Computed values

Si3As4 (P63/m)
functional: PBE
formation energy per atom: 0.20 eV/atom

Li2TaNbO6 (R-3)
functional: PBE
conduction-band effective mass: 0.62 m_0

LiScAs2O7 (C2, monoclinic)
functional: HSE06
calculated VBM–CBM gap: 5.36 eV

TaVS5 (Pm)
functional: PET-OMAD-S (machine-learned potential)
remark: without LO-TO splitting
highest-frequency Γ mode without LO–TO splitting: 425 cm⁻¹